Calculated properties

binary-encounter-Bethe (BEB) theory on G0W0 levels//ωB97X-D3(BJ) run on gaseous V(NtBu)H3, name: (tert-butylimido)trihydridovanadium (remark: not checked against measurements) finished: electron-impact ionization rate coefficient (Maxwellian electrons, kT = 2 eV) = 3.9e-16 m³/s, electron-impact ionization rate coefficient (Maxwellian electrons, kT = 3 eV) = 3.5e-15 m³/s, electron-impact ionization rate coefficient (Maxwellian electrons, kT = 5 eV) = 2.4e-14 m³/s, electron-impact ionization rate coefficient (Maxwellian electrons, kT = 10 eV) = 1.3e-13 m³/s
binary-encounter-Bethe (BEB) theory on G0W0 levels//ωB97X-D3(BJ) run on gaseous V(O)Me3, name: trimethyloxovanadium (remark: not checked against measurements) finished: electron-impact ionization rate coefficient (Maxwellian electrons, kT = 2 eV) = 2.9e-16 m³/s, electron-impact ionization rate coefficient (Maxwellian electrons, kT = 3 eV) = 2.7e-15 m³/s, electron-impact ionization rate coefficient (Maxwellian electrons, kT = 5 eV) = 1.9e-14 m³/s, electron-impact ionization rate coefficient (Maxwellian electrons, kT = 10 eV) = 1e-13 m³/s
binary-encounter-Bethe (BEB) theory on G0W0 levels//ωB97X-D3(BJ) run on gaseous Mg(CF3)2, name: bis(trifluoromethyl)magnesium (remark: not checked against measurements) finished: electron-impact ionization rate coefficient (Maxwellian electrons, kT = 2 eV) = 8.1e-17 m³/s, electron-impact ionization rate coefficient (Maxwellian electrons, kT = 3 eV) = 9.2e-16 m³/s, electron-impact ionization rate coefficient (Maxwellian electrons, kT = 5 eV) = 8.2e-15 m³/s, electron-impact ionization rate coefficient (Maxwellian electrons, kT = 10 eV) = 5.8e-14 m³/s
binary-encounter-Bethe (BEB) theory on G0W0 levels//ωB97X-D3(BJ) run on gaseous MnCp(CO)2(PH3), name: dicarbonyl(cyclopentadienyl)(phosphine)manganese (remark: not checked against measurements) finished: electron-impact ionization rate coefficient (Maxwellian electrons, kT = 2 eV) = 1.2e-15 m³/s, electron-impact ionization rate coefficient (Maxwellian electrons, kT = 3 eV) = 7.1e-15 m³/s, electron-impact ionization rate coefficient (Maxwellian electrons, kT = 5 eV) = 3.9e-14 m³/s, electron-impact ionization rate coefficient (Maxwellian electrons, kT = 10 eV) = 1.9e-13 m³/s
binary-encounter-Bethe (BEB) theory on G0W0 levels//ωB97X-D3(BJ) run on gaseous HfF(NMe2), name: (dimethylamido)fluorohafnium (remark: not checked against measurements) finished: electron-impact ionization rate coefficient (Maxwellian electrons, kT = 2 eV) = 1.9e-15 m³/s, electron-impact ionization rate coefficient (Maxwellian electrons, kT = 3 eV) = 8.3e-15 m³/s, electron-impact ionization rate coefficient (Maxwellian electrons, kT = 5 eV) = 3.4e-14 m³/s, electron-impact ionization rate coefficient (Maxwellian electrons, kT = 10 eV) = 1.3e-13 m³/s
binary-encounter-Bethe (BEB) theory on Hartree-Fock orbitals with an ωB97M-V threshold run on gaseous SbCl2(OiPr), name: dichloro(isopropoxo)antimony (remark: not checked against measurements) finished: electron-impact ionization rate coefficient (Maxwellian electrons, kT = 2 eV) = 3e-16 m³/s, electron-impact ionization rate coefficient (Maxwellian electrons, kT = 3 eV) = 2.9e-15 m³/s, electron-impact ionization rate coefficient (Maxwellian electrons, kT = 5 eV) = 2.2e-14 m³/s, electron-impact ionization rate coefficient (Maxwellian electrons, kT = 10 eV) = 1.2e-13 m³/s
binary-encounter-Bethe (BEB) theory on G0W0 levels//ωB97X-D3(BJ) run on gaseous Si(OMe)3(OEt), name: ethoxytrimethoxysilane (remark: not checked against measurements) finished: electron-impact ionization rate coefficient (Maxwellian electrons, kT = 2 eV) = 3.3e-16 m³/s, electron-impact ionization rate coefficient (Maxwellian electrons, kT = 3 eV) = 3.3e-15 m³/s, electron-impact ionization rate coefficient (Maxwellian electrons, kT = 5 eV) = 2.5e-14 m³/s, electron-impact ionization rate coefficient (Maxwellian electrons, kT = 10 eV) = 1.5e-13 m³/s
binary-encounter-Bethe (BEB) theory on G0W0 levels//ωB97X-D3(BJ) run on gaseous BaF2, name: barium difluoride (remark: not checked against measurements; too low, as an outer core shell is left out) finished: electron-impact ionization rate coefficient (Maxwellian electrons, kT = 2 eV) = 1.3e-16 m³/s, electron-impact ionization rate coefficient (Maxwellian electrons, kT = 3 eV) = 1.2e-15 m³/s, electron-impact ionization rate coefficient (Maxwellian electrons, kT = 5 eV) = 8.4e-15 m³/s, electron-impact ionization rate coefficient (Maxwellian electrons, kT = 10 eV) = 4.3e-14 m³/s
binary-encounter-Bethe (BEB) theory on G0W0 levels//ωB97X-D3(BJ) run on gaseous InMe(SH), name: methyl(sulfanyl)indium (remark: not checked against measurements) finished: electron-impact ionization rate coefficient (Maxwellian electrons, kT = 2 eV) = 7.9e-16 m³/s, electron-impact ionization rate coefficient (Maxwellian electrons, kT = 3 eV) = 4.8e-15 m³/s, electron-impact ionization rate coefficient (Maxwellian electrons, kT = 5 eV) = 2.4e-14 m³/s, electron-impact ionization rate coefficient (Maxwellian electrons, kT = 10 eV) = 1e-13 m³/s
binary-encounter-Bethe (BEB) theory on G0W0 levels//ωB97X-D3(BJ) run on gaseous W(OMe)3, name: trimethoxotungsten (remark: not checked against measurements) finished: electron-impact ionization rate coefficient (Maxwellian electrons, kT = 2 eV) = 2.4e-15 m³/s, electron-impact ionization rate coefficient (Maxwellian electrons, kT = 3 eV) = 1e-14 m³/s, electron-impact ionization rate coefficient (Maxwellian electrons, kT = 5 eV) = 4.3e-14 m³/s, electron-impact ionization rate coefficient (Maxwellian electrons, kT = 10 eV) = 1.7e-13 m³/s
binary-encounter-Bethe (BEB) theory on G0W0 levels//ωB97X-D3(BJ) run on gaseous CF3NF2, name: pentafluoromethylamine (remark: not checked against measurements) finished: electron-impact ionization rate coefficient (Maxwellian electrons, kT = 2 eV) = 1.9e-17 m³/s, electron-impact ionization rate coefficient (Maxwellian electrons, kT = 3 eV) = 3e-16 m³/s, electron-impact ionization rate coefficient (Maxwellian electrons, kT = 5 eV) = 3.6e-15 m³/s, electron-impact ionization rate coefficient (Maxwellian electrons, kT = 10 eV) = 3.2e-14 m³/s
binary-encounter-Bethe (BEB) theory on G0W0 levels//ωB97X-D3(BJ) run on gaseous ClO3F, name: fluorotrioxochlorine (remark: not checked against measurements) finished: electron-impact ionization rate coefficient (Maxwellian electrons, kT = 2 eV) = 2.4e-17 m³/s, electron-impact ionization rate coefficient (Maxwellian electrons, kT = 3 eV) = 3.7e-16 m³/s, electron-impact ionization rate coefficient (Maxwellian electrons, kT = 5 eV) = 4.1e-15 m³/s, electron-impact ionization rate coefficient (Maxwellian electrons, kT = 10 eV) = 3.2e-14 m³/s
binary-encounter-Bethe (BEB) theory on G0W0 levels//ωB97X-D3(BJ) run on gaseous ZnClBr, name: bromochlorozinc (remark: not checked against measurements) finished: electron-impact ionization rate coefficient (Maxwellian electrons, kT = 2 eV) = 2.2e-16 m³/s, electron-impact ionization rate coefficient (Maxwellian electrons, kT = 3 eV) = 2.1e-15 m³/s, electron-impact ionization rate coefficient (Maxwellian electrons, kT = 5 eV) = 1.4e-14 m³/s, electron-impact ionization rate coefficient (Maxwellian electrons, kT = 10 eV) = 7.4e-14 m³/s
binary-encounter-Bethe (BEB) theory on G0W0 levels//ωB97X-D3(BJ) run on gaseous [TaCl5]2, name: tantalum pentachloride dimer (remark: not checked against measurements) finished: electron-impact ionization rate coefficient (Maxwellian electrons, kT = 2 eV) = 7.1e-16 m³/s, electron-impact ionization rate coefficient (Maxwellian electrons, kT = 3 eV) = 7.2e-15 m³/s, electron-impact ionization rate coefficient (Maxwellian electrons, kT = 5 eV) = 5.4e-14 m³/s, electron-impact ionization rate coefficient (Maxwellian electrons, kT = 10 eV) = 3e-13 m³/s
binary-encounter-Bethe (BEB) theory on G0W0 levels//ωB97X-D3(BJ) run on gaseous AlCl(OSiMe3), name: chloro(trimethylsiloxo)aluminium (remark: not checked against measurements) finished: electron-impact ionization rate coefficient (Maxwellian electrons, kT = 2 eV) = 5.1e-16 m³/s, electron-impact ionization rate coefficient (Maxwellian electrons, kT = 3 eV) = 4.3e-15 m³/s, electron-impact ionization rate coefficient (Maxwellian electrons, kT = 5 eV) = 2.8e-14 m³/s, electron-impact ionization rate coefficient (Maxwellian electrons, kT = 10 eV) = 1.5e-13 m³/s
binary-encounter-Bethe (BEB) theory on Hartree-Fock orbitals with an ωB97M-V threshold run on gaseous CoCp(CNMe), name: (cyclopentadienyl)(methyl isocyanide)cobalt (remark: not checked against measurements) finished: electron-impact ionization rate coefficient (Maxwellian electrons, kT = 2 eV) = 1.4e-15 m³/s